orthorhombic SnBi3 [Pmm2] | DFT-LDA (remark: doubtful) | average Fermi velocity 6.512 10⁵ m/s
rhombohedral LaScS2 [R3m], in the unit cell of LaYS2 | AM05 (remark: doubtful) | average Fermi velocity 3.207 10⁵ m/s
tetragonal MgScSn2 [P4/mmm] | r²SCAN+D3(BJ)-ATM (remark: doubtful) | average Fermi velocity 6.335 10⁵ m/s
Re3Ga [Fm-3m], on the lattice of Mn3Ga | r²SCAN-L (remark: doubtful) | average Fermi velocity 3.919 10⁵ m/s
tetragonal Si2Al [P4/mmm], in the unit cell of Ga2Al | GGA-PBEsol (remark: doubtful) | average Fermi velocity 10.90 10⁵ m/s
tetragonal CdNbNi2 [P4/mmm], in the unit cell of CdNbPt2 | GGA-PBEsol (remark: doubtful) | average Fermi velocity 3.676 10⁵ m/s
tetragonal Sc2CuGa [P4/mmm] | GGA-PBEsol (remark: doubtful) | average Fermi velocity 2.909 10⁵ m/s
hexagonal InSn [P6_3/mmc] | r²SCAN (remark: doubtful) | average Fermi velocity 10.66 10⁵ m/s
Hf3Si [Pm-3m] | r²SCAN | average Fermi velocity 3.843 10⁵ m/s | free-carrier plasma energy averaged over all directions 4.303 eV | bulk resistivity × MFP, directional mean 13.28 10⁻¹⁶ Ω m²
tetragonal SrLa [P4/nmm] | mBEEF (remark: doubtful) | average Fermi velocity 1.836 10⁵ m/s
tetragonal Ba2AgCu [P4/mmm] | r²SCAN (remark: doubtful) | average Fermi velocity 4.010 10⁵ m/s
Pt2MgGa [P4/mmm], on the lattice of Pt2AgGa | AM05 (remark: doubtful) | average Fermi velocity 8.589 10⁵ m/s
trigonal IrAl3 [P-3m1] | WC (remark: doubtful) | average Fermi velocity 5.608 10⁵ m/s
orthorhombic W2RuAl [Cmmm] | HSE (remark: doubtful) | average Fermi velocity 4.495 10⁵ m/s
tetragonal Zr2AgAl [P4/mmm], ε_[110] = +1.5%, uniaxial | r²SCAN | average Fermi velocity 3.586 10⁵ m/s | E_strained − E_unstrained 1.191 meV atom⁻¹ | axial stress under uniaxial loading (tensile positive) 1.516 GPa
WMoRh2 [Pmm2] | GGA-PBEsol (remark: doubtful) | average Fermi velocity 5.085 10⁵ m/s
cubic TaW2Ru [F-43m] | DFT-LDA (remark: doubtful) | average Fermi velocity 4.189 10⁵ m/s
tetragonal Cu2NiPt [P4/mmm] | r²SCAN-L | average Fermi velocity 2.477 10⁵ m/s
cubic ScZrRuRh [F-43m] | revTPSS (remark: doubtful) | average Fermi velocity 3.967 10⁵ m/s
cubic MoGe [Pm-3m], in the unit cell of MoSi | DFT-LDA (remark: doubtful) | average Fermi velocity 4.387 10⁵ m/s
cubic HfAuZnIn [F-43m] | SCAN+rVV10 (remark: doubtful) | average Fermi velocity 5.206 10⁵ m/s
orthorhombic SrYGa2 [Amm2] | GGA-PBEsol | average Fermi velocity 2.448 10⁵ m/s | G_H 26.85 GPa | polycrystalline Young's modulus (Hill) 66.95 GPa | free-carrier plasma energy averaged over all directions 2.245 eV | bulk resistivity × MFP, directional mean 32.47 10⁻¹⁶ Ω m² | Voigt-Reuss-Hill Poisson ratio ν_VRH 0.247
orthorhombic barium monosilicide (BaSi) [Cmcm] | HSE (remark: doubtful) | average Fermi velocity 3.351 10⁵ m/s
Ag3Cu [Pm-3m] | GGA-PBEsol (remark: doubtful) | average Fermi velocity 9.781 10⁵ m/s